First-principles data

| Compound | Symmetry | Case | Functional | Remark | Hole mass (harmonic mean over directions) [m_e] |
|---|---|---|---|---|---|
| MnH12TeO9 | R3 | 3 GPa | hybrid DFT (HSE06) | doubtful | 7.936 |